{"compound": "In3Al2NP4", "space_group": "Cm", "method": "DFT (PBEsol)", "volume [Å^3/atom]": 20.9}
{"compound": "Li3SbNi2O6(010) surface", "space_group": "C2/m", "system": "4.5 Å thick film", "method": "r2SCAN+SOC", "remark": "doubtful: it includes the strain energy of another functional's geometry", "surface energy [J/m^2]": 1.51}
{"compound": "Ti3Nb3GeSi2", "system": "(10-10) slab, roughly 12 angstroms thick, using the ordered phase's crystallographic axes, outermost silicon atoms replaced by lead", "method": "DFT (PBEsol)", "N(E) within ~0.2 eV of EF [states/eV per atom]": 0.811}
{"compound": "In3GaPAs3", "space_group": "P1", "system": "Sb substituting for As (next to 4 In), 1 in 12", "method": "r2SCAN meta-GGA", "calculated energy separation between the highest filled and lowest empty states [eV]": 0.185}
{"compound": "LiZnCl3", "space_group": "Cmc21", "system": "isolated sheet, 3L", "method": "rVV10", "calculated minimum vertical band gap [eV]": 4.046}
{"compound": "YMnPdSi2", "system": "(100) film, about 8 Å thick, with Fe for the outermost Mn", "method": "DFT (PBEsol)", "remark": "doubtful", "N(E) within ~0.2 eV of EF [states/eV per atom]": 0.644, "degree of spin polarisation around EF [%]": 12.15, "largest atomic spin magnetic moment [μB]": 2.399}
{"compound": "Fe2CoNi3", "space_group": "Cmmm", "method": "r2SCAN meta-GGA", "calculated band gap [eV]": 0.00}
{"compound": "PbSnO3 (lead metastannate)", "space_group": "C2/m", "system": "(110) surface plane, 12.7 Å thick film", "method": "r2SCAN meta-GGA", "⟨dNN⟩ [Å]": 2.073, "slab thickness between the outermost nuclei [Å]": 12.58, "smallest interatomic separation [Å]": 1.913}